When [Ti(C$_5$H$_7$O$_2$)(OH)$_3$(H$_2$O)] in aqueous solution (distorted octahedral, singlet, ligand bound by 2 carbonyl O; ligand, in any protonation state: acetylacetonate) is calculated with ωB97M-V/SMD//B3LYP-D4 with no outer waters, the intrinsic atomic orbital charge on Ti is 1.47 e, the intrinsic atomic orbital charge on the acetylacetonate ligand is -0.41 e, the mean intrinsic atomic orbital charge per hydroxide ligand is -0.39 e, the intrinsic atomic orbital charge on the water ligand is 0.12 e and the intrinsic atomic orbital charge on the most positive H is 0.427 e.
We ran ωB97M-V/SMD//B3LYP-D4 with no outer waters on [TiOCl$_2$(OH)$_2$]²⁻(aq) (distorted trigonal bipyramidal, singlet) and found that its intrinsic atomic orbital charge on Ti is 1.28 e, its mean intrinsic atomic orbital charge per Cl ligand is -0.66 e, its mean intrinsic atomic orbital charge per hydroxide ligand is -0.57 e, its intrinsic atomic orbital charge on the oxo ligand is -0.81 e and its intrinsic atomic orbital charge on the most positive H is 0.378 e.
When aqueous [TiO(OH)4]²⁻ (distorted square pyramidal, singlet) is calculated with ωB97M-V/SMD//B3LYP-D4 with no outer waters, the intrinsic atomic orbital charge on Ti is 1.40 e, the mean intrinsic atomic orbital charge per hydroxide ligand is -0.62 e, the intrinsic atomic orbital charge on the oxo ligand is -0.92 e and the intrinsic atomic orbital charge on the most positive H is 0.368 e.
We ran ωB97M-V/SMD//B3LYP-D4 with no outer waters on [TiCl$_3$(H$_2$O)$_3$]⁺ in aqueous solution (octahedral, singlet) and found that its intrinsic atomic orbital charge on Ti is 1.20 e, its mean intrinsic atomic orbital charge per Cl ligand is -0.30 e, its mean intrinsic atomic orbital charge per water ligand is 0.24 e and its intrinsic atomic orbital charge on the most positive H is 0.454 e.
When aqueous [Ti(C3H6NO3)(OH)3(H2O)] (distorted octahedral, singlet, ligand bound by 1 amine N and 1 carboxyl O, protonated at alcohol O; ligand, in any protonation state: L-serinate) is calculated with ωB97M-V/SMD//B3LYP-D4 with no outer waters, the intrinsic atomic orbital charge on Ti is 1.46 e, the intrinsic atomic orbital charge on the L-serinate ligand is -0.38 e, the mean intrinsic atomic orbital charge per hydroxide ligand is -0.39 e, the intrinsic atomic orbital charge on the water ligand is 0.08 e and the intrinsic atomic orbital charge on the most positive H is 0.424 e.
We ran ωB97M-V/SMD//B3LYP-D4 with no outer waters on [Ti(C$_7$H$_5$O$_2$)(OH)$_3$(H$_2$O)$_2$] in aqueous solution (distorted octahedral, singlet, ligand bound by 1 carboxyl O; ligand, in any protonation state: benzoate) and found that its intrinsic atomic orbital charge on Ti is 1.48 e, its intrinsic atomic orbital charge on the benzoate ligand is -0.57 e, its mean intrinsic atomic orbital charge per hydroxide ligand is -0.37 e, its mean intrinsic atomic orbital charge per water ligand is 0.11 e and its intrinsic atomic orbital charge on the most positive H is 0.429 e.
We ran ωB97M-V/SMD//B3LYP-D4 with no outer waters on [TiO(C$_2$O$_4$)(OH)$_2$]²⁻(aq) (distorted square pyramidal, singlet, ligand bound by 2 carboxyl O; ligand, in any protonation state: oxalate) and found that its intrinsic atomic orbital charge on Ti is 1.39 e, its intrinsic atomic orbital charge on the oxalate ligand is -1.52 e, its mean intrinsic atomic orbital charge per hydroxide ligand is -0.53 e, its intrinsic atomic orbital charge on the oxo ligand is -0.81 e and its intrinsic atomic orbital charge on the most positive H is 0.391 e.
When [TiCl(OH)$_3$(H$_2$O)$_2$] in aqueous solution (distorted octahedral, singlet) is calculated with ωB97M-V/SMD//B3LYP-D4 with no outer waters, the intrinsic atomic orbital charge on Ti is 1.41 e, the intrinsic atomic orbital charge on the Cl ligand is -0.61 e, the mean intrinsic atomic orbital charge per hydroxide ligand is -0.36 e, the mean intrinsic atomic orbital charge per water ligand is 0.14 e and the intrinsic atomic orbital charge on the most positive H is 0.433 e.